Computed values

Q: What does HISS give for RhAlF₆ (R3̄, rhombohedral)?
A: The computed direct band gap is 5.687 eV and the mh* (harmonic average over directions) is 3.903 m0.

Task: estimate the DFT-PBEsol result for Y₂SiS (P4/mmm, tetragonal).
Answer: stiffness matrix element C13 22.15 GPa, stiffness matrix element C33 214.4 GPa, stiffness matrix element C44 39.75 GPa, ν_VRH 0.244, longitudinal wave speed cL in a polycrystal 5.861 km s⁻¹ and shear sound speed (polycrystalline) 3.411 km s⁻¹

Q: What does DFT-PBEsol give for Sr3Cr2O6 (I4/mmm)?
A: The stiffness matrix element C44 is 55.64 GPa, the largest local spin magnetic moment μ_spin is 2.238 Bohr magnetons, the ν_VRH is 0.257, the longitudinal wave speed cL in a polycrystal is 6.346 km s⁻¹, the shear sound speed (polycrystalline) is 3.627 km s⁻¹ and the Debye temperature derived from elastic moduli is 507.7 K.

Q: What does DFT-r2SCAN give for CsK₃Au₂As₂ (Pm, monoclinic)?
A: The softest optical mode frequency at q = 0 (negative if unstable) is 41.43 cm-1.

Q: What does LAK give for Mg4AlNbO8 (F-43m)?
A: The mh* (harmonic average over directions) is 1.860 m0.

Task: estimate the optB88-vdW result for ordered PtSi₀.₇₅Ge₀.₂₅ (Pm, monoclinic).
Answer: formation energy from the elements -0.49 eV/atom

Task: estimate the MACE-MPA-0 (machine-learned potential) result for NbMo₄Pt₂Al (P4̄m2, tetragonal).
Answer: atomic volume 15.8 Å³/atom

Task: estimate the vdW-DF-cx result for orthorhombic BaNi₂P₄.
Answer: formation energy from the elements -0.72 eV/atom

Q: What does DFT-PBEsol give for La₂CoRhSi₆ (Amm2, orthorhombic)?
A: The longitudinal wave speed cL in a polycrystal is 6.133 km s⁻¹, the shear sound speed (polycrystalline) is 3.506 km s⁻¹ and the Debye temperature derived from elastic moduli is 451.2 K.

Q: What does DFT-r2SCAN give for BaSrHf₃S₈ (Cm, monoclinic)?
A: The atomic volume is 26.5 Å³/atom.

Task: estimate the DFT-PBEsol result for Tl₃PO₄ (P6₃, hexagonal).
Answer: formation energy from the elements -1.54 eV/atom

Q: What does DFT-r2SCAN give for NbW3 (Immm) (at 8 GPa)?
A: The unit-cell parameter a is 3.165 angstrom, the unit cell dimension b is 4.481 angstrom, the lattice constant c is 8.970 angstrom, the density ρ is 16.82 g/cm³, the average nearest-neighbor distance is 2.731 angstrom and the shortest W–neighbor distance in the first coordination shell is 2.727 angstrom.

Q: What does SCAN give for AgAl (Pmmn, orthorhombic)?
A: The D(E) averaged from about 0.4 eV below to about 0.4 eV above EF is 0.239 states/eV per atom.

Task: estimate the optB86b-vdW result for ordered Hg₀.₂₅Mg₀.₇₅Se (P4̄3m, cubic).
Answer: bulk modulus 47 GPa

Task: estimate the SevenNet-l3i5 (machine-learned potential) result for LaZrPt₂Ge₂ (P3̄m1, trigonal) (remark: without LO-TO splitting).
Answer: highest Γ-point phonon frequency 204 cm-1

Task: estimate the DFT-PBEsol result for LiBiCl₆ (P312, trigonal).
Answer: softest optical mode frequency at q = 0 (negative if unstable) 51.93 cm-1